formula, system, theory, remark, mean length of the O-Si bonds to the surface [Å], mean Bader charge of a molecule's largest adsorbed fragment [e], change in the cell's dipole moment from the uninhibited surface (positive if its positive end points outward) [e Å]
amorphous Si3N4 with 4.3 NH2 and 4.3 NH per nm², "full inhibitor layer of 2,2,6,6-tetramethyl-3,5-heptanedione (enol) (bound by Hthd + NH2* → C11H19O2* + NH3), 1.16 nm² cell, 1.7 molecules per nm²", r²SCAN+rVV10, one patch of a glass that a learned potential made; the slab has a lower form; this layer may not form, 1.68, -0.89, 0.13